First-principles data

Within PBEsol, Ir substituting for Si in chalcopyrite MgSiP2 (I-42d) (1 in 10) (remark: doubtful) is found to have a total spin moment per cell of 0.435 Bohr magnetons and a largest local magnetic moment (spin contribution) of 0.116 Bohr magnetons.